DFT results

At the r2SCAN level, Hf2GeSb3 [P-4m2] shows a bulk modulus B0 of 100 GPa. According to r²SCAN+U+rVV10, Ca2NiWO6 [P21/c, No. 14] has a bulk modulus B0 of 165 GPa. According to r2SCAN, Ti7Nb8SnC16 [P-1, No. 2] has a bulk modulus B0 of 277 GPa. At the r²SCAN+U level, Ba3Mn2O8 (barium manganate(V)) [R-3m, No. 166] shows a bulk modulus B0 of 79 GPa. At the r2SCAN level, Hf3Se4 [P63/m, No. 176] shows a bulk modulus B0 of 68 GPa. At the r2SCAN level, CaLu7Nb8C16 [P-1] shows a bulk modulus B0 of 213 GPa. According to r2SCAN, PbPtSe [P213, No. 198] has a bulk modulus B0 of 102 GPa. According to r2SCAN, Sr2La2CoFeO8 [Amm2, No. 38] has a bulk modulus B0 of 154 GPa.